Ba2ZrTiO6 in Fm-3m, +1% uniaxial strain parallel to [001]; PBEsol; energy difference ΔE with respect to the unstrained lattice: 1.029 meV atom⁻¹; σ (uniaxial, tension positive): 2.604 GPa
1T-HfS2, (0001)-plane biaxial strain: -1.5%; PBE+D3(BJ); energy difference ΔE with respect to the unstrained lattice: 5.567 meV atom⁻¹; average in-plane normal stress (+ tensile, − compressive): -2.719 GPa